DFT results

Crystal  Theory  Remark  Permeation transition-state energy relative to the gas phase [eV]
one molecule of HF on freestanding holey graphene with one carbon hexagon removed and the 6 C atoms bordering the hole exchanged for O  HSE06-D3(BJ) on r²SCAN+rVV10 geometries  r2SCAN+rVV10 missed its lab check on the few such cases measured; partly strain, at r2SCAN+rVV10's lattice constant; only a gas that has settled in a well meets a barrier  -0.081